Within revPBE, the (110) surface of rock-salt PbTe (Fm-3m) (11.4 Å film) is found to have an EA of 4.17 eV. Experiment gives PbTe (Fm-3m) an electron affinity of 4.6 eV. Within PBE, a sheet of HgSO4 is found to have an ionisation energy of 7.43 eV. Within PBEsol, a pyrite-type PdSb$_{2}$(111) slab (7.5 Å film) is found to have a surface formation energy of 1.03 J m⁻². Within PET-OMat-S+D3(BJ) (machine-learned potential), Cu3TaTeSe3 (R3m) is found to have a ΔE$_{f}$ of -0.36 eV/atom. Bi substituting for S in WS2 (P63/mmc) (1 in 16) was studied in PBE0, where its computed maximum bandgap in the neighbourhood of the Fermi energy equals 1.080 eV and its computed energy gap between occupied and unoccupied states equals 0.000 eV. As measured, undoped WS2 (P63/mmc) has a band gap of 1.4 eV (indirect, bulk). A (101) thin film of Al$_{2}$Cu (about 8 Å thick, with Zn for the outermost Cu) was studied in PBE (remark: doubtful), where its DOS near E$_{F}$ (about ±0.2 eV) equals 0.366 states/eV per atom. Within PBE, an ordered PbS$_{0.5}$Se$_{0.5}$(11-20) slab (P3m1) (7.6 Å film) is found to have a surface formation energy of 0.11 J m⁻². Within rSCAN, a neutral Ge-on-Si antisite in Ti3Co3GeSi2 (P31m) (27-atom cell) is found to have a DOS near E$_{F}$ (about ±0.4 eV) of 0.654 states/eV per atom.